Computed values

With MACE-MPA-0 (machine-learned potential), we obtain for Mg2Nb2Ti (I4/mmm) a ΔH_f of 0.11 eV/atom. With GGA-PBEsol, we obtain for HNSr2 (P-3m1) a ΔH_f of -0.66 eV/atom. With r²SCAN+D3(BJ), we obtain for BiSb3Se2Te4 (Pm) a ΔH_f of -0.23 eV/atom. Calculations on Y5Zn (P4/mmm) with HSE (remark: doubtful: it includes the strain energy of another functional's geometry) yield a ΔH_f of -0.10 eV/atom. With rVV10, we obtain for ordered Hf0.5Ti0.5Te3 (Pm) a ΔH_f of -0.50 eV/atom. With HSE, we obtain for MoRu4Y3 (P4/mmm) a ΔH_f of -0.25 eV/atom. Calculations on Hf5S2Se6Te2 (P3m1) with vdW-DF3-opt1 yield a ΔH_f of -1.32 eV/atom. Calculations on Ga7Hg (Fm-3m) with GGA-PBEsol yield a ΔH_f of 0.04 eV/atom. With r²SCAN, we obtain for Ba2BiBrCa2Te2 (I4/mmm) a ΔH_f of -1.78 eV/atom. With rVV10, we obtain for ZrSnSe4 (P2/m) a ΔH_f of -0.76 eV/atom. Calculations on PtAuIn2 (P-3m1) with vdW-DF-cx yield a ΔH_f of -0.34 eV/atom. With RPA@r²SCAN, we obtain for W2IrRh (Cmmm) a ΔH_f of -0.24 eV/atom. With DFT-LDA, we obtain for MnO6PdSr4 (C2/m) (remark: doubtful: it includes the strain energy of another functional's geometry) a ΔH_f of -2.64 eV/atom. Calculations on Al2In2N3Sb (Pmm2) with DFT-LDA yield a ΔH_f of -0.55 eV/atom. With HSE, we obtain for Cu2Ga2O3S (Cm) (remark: doubtful: it includes the strain energy of another functional's geometry) a ΔH_f of -1.06 eV/atom. With N12, we obtain for C2N4Ti3V3 (P3m1) a ΔH_f of -1.09 eV/atom. With GGA-PBEsol, we obtain for InGaAl2Sb4 (Cm) a ΔH_f of -0.10 eV/atom. With RPA@r²SCAN, we obtain for ZrCrN (P4/nmm) a ΔH_f of -1.16 eV/atom. Calculations on Ta8Si3C (P-3m1) with r²SCAN yield a ΔH_f of -0.04 eV/atom. Calculations on LiAlSe2 (P-4m2) with vdW-DF-C09 yield a ΔH_f of -1.10 eV/atom. Calculations on Cs6OTe2 (Fm-3m) with LAK yield a ΔH_f of -1.23 eV/atom. With r²SCAN, we obtain for HgMgNaSb (F-43m) a ΔH_f of -0.37 eV/atom. Calculations on BaGaLiSb2 (I-4m2) with LAK (remark: doubtful: it includes the strain energy of another functional's geometry) yield a ΔH_f of -0.68 eV/atom. With PET-OMat-S+D3(BJ) (machine-learned potential), we obtain for BeBr3Cs (Cmc21) (remark: doubtful: it relaxed to a cell whose proportions differ from the given one's by over 8%) a ΔH_f of -1.62 eV/atom.